{"formula": "bare Ru(0001)", "case": "reaction Ta(NtBu)(NMe2)3 → Ta(NMe2)3* + NtBu* (Ta(NtBu)(NMe2)3 = (tert-butylimido)tris(dimethylamido)tantalum), 1.01 nm² cell", "xc": "r2SCAN+rVV10", "remark": "crowded by its periodic images", "q_B(reacting Ru, TS) from Bader charge analysis [e]": 0.17, "q_B(reacting Ta, TS) from Bader charge analysis [e]": 1.97, "q_B(reacting N, TS) from Bader charge analysis [e]": -1.11}